compound	case	functional	remark	log10 of the rate constant of the reaction from the adsorbed state in s⁻¹ (250 °C)
dehydrated amorphous SiO2 with 1.4 free OH groups per nm² and strained, exposed Si atoms	reaction Mo(CO)6 → MoC6O6* (in which the surface's Si-O bond parts), 1.45 nm² supercell, gas pressure 10 Pa	transition-state theory on rev-vdW-DF2//r²SCAN+rVV10	this method missed its lab check on sticking probabilities; one patch of a glass that a learned potential made; the slab has a lower form; with estimated vibrations	-0.4